* NaMg2AlS4 in I-42m, +1.2% biaxial strain in the (100) plane: r2SCAN volume 22.9 Å³ per atom